Computed values

Within LDA on r2SCAN+rVV10 geometries, a (0001)-cut slab of B4 (wurtzite, P63mc) GaN with 10 cationic layers and vacuum on both sides (2×2 cell, with 3 × (OH⁻ added on the positive face and H⁺ added on the negative face) per 35 Å² cell) (remark: not checked against measurements; sensitive to the arrangement of H) is found to have a vacuum level at the polarization's positive face minus that at its negative face of 1.19 eV.
Within PBEsol on r2SCAN+rVV10 geometries, a free-standing (111) film of 5 cation layers cut from polar orthorhombic (Pca21) Hf0.5Zr0.5O2 (polar axis c, Hf and Zr in alternate planes, with 2 × (F⁻ added on the positive face and O replaced by F on the negative face) per 45 Å² cell) (remark: not checked against measurements) is found to have a vacuum level at the polarization's positive face minus that at its negative face of 0.09 eV.
Within PBEsol on r2SCAN+rVV10 geometries, an isolated slab with 8 metal-atom layers built from bulk ferroelectric Pca21 ZrO2 in the (011) orientation (polar axis c, bare) (remark: not checked against measurements; it may have no barrier to the lower form; only metastable) is found to have a vacuum level at the polarization's positive face minus that at its negative face of -1.56 eV.
a free-standing (111) film of 5 cation layers cut from polar orthorhombic (Pca21) HfO2 (polar axis c, with 1 × (O²⁻ added on the positive face and O²⁻ taken off on the negative face) per 45 Å² cell) was studied in r2SCAN+rVV10 (remark: not checked against measurements), where its vacuum level at the polarization's positive face minus that at its negative face equals 0.42 eV and its change in ionisation energy from the bare film (from the bulk band edge, mean of both faces) equals -1.22 eV.